GGA-PBEsol predicts that Co3NiSi8 in Pmmm (+3% biaxial strain parallel to (001), zero out-of-plane strain) (remark: doubtful: the average over energy may be far from the value at the Fermi level itself, and can even change the other way) has a density of states within about 0.4 eV of the Fermi level of 0.296 states/eV per atom.

DFT-LDA gives SrMn2As2 in P-3m1 (remark: not the ground state) a theoretical band gap of 0.0 eV.

r²SCAN+rVV10 predicts that TiGeSi2O8 in P3m1 has a hole mass (harmonic mean over directions) of 1.886 m_e.

SevenNet-0 (machine-learned potential) predicts that CaCdS2O8 in Amm2 has a volume of 13 Å³/atom.

r²SCAN predicts that Se in C2/m (under an applied pressure of 3 GPa) (remark: doubtful) has a density of states within about 0.2 eV of the Fermi level of 0.106 states/eV per atom.

GGA-PBE gives TaSbSe5 in Cmcm a density of states within about 0.4 eV of the Fermi level of 0.350 states/eV per atom.

PET-MAD-S 1.6 (machine-learned potential) gives ScYN2 in P3m1 a lowest optical phonon at the zone centre (negative if imaginary) of 87.04 cm⁻¹.

PET-OMAD-S+D3(BJ) (machine-learned potential) gives BaSrTi2O6 in Amm2 (biaxially strained by +1% in the (001) plane) a volume of 12 Å³/atom.

PBE+U predicts that MgTlVO4 in Pnma has a volume of 15 Å³/atom.

DFT-LDA predicts that Ga3P2As in P3m1 (+0.75% [0001] uniaxial strain) has a mean transverse strain of -0.138 %.

r²SCAN predicts that a two-dimensional crystal of ZrPI (remark: without LO-TO splitting) has a highest zone-center phonon frequency of 314 cm-1.

GGA-PBEsol predicts that HfVRe in Imma has a longest distance from V to its first shell of neighbours of 2.579 Å.